{"compound": "monoclinic ZnSnSbP", "space_group": "Cc", "method": "LAK", "calculated energy gap at the LAK level [eV]": 0.73}